* rearranged form of bare monoclinic HfO2(001), recoil ejection of Hf from the surface, single trajectory, Hf bonded to 5 O atoms of the slab and 0.92 Å lower than the highest atom, given 15.09 eV of kinetic energy along the outward normal, 1.06 nm² supercell, T = 0 K: r²SCAN molecular dynamics (remark: may be off, as the trajectory didn't conserve energy well) peak restoring force on Hf 5.57 eV/Å, vertical distance risen by Hf at the point of strongest force 2.37 Å, emission angle θ with respect to the surface normal as the HfO2 comes clear 23 °, in-plane centre-of-mass kinetic energy of the HfO2 group as it comes free 0.27 eV, KE_rot + KE_vib of HfO2 as it clears the surface 0.40 eV, total kinetic energy of the slab atoms at the moment the HfO2 comes clear 1.55 eV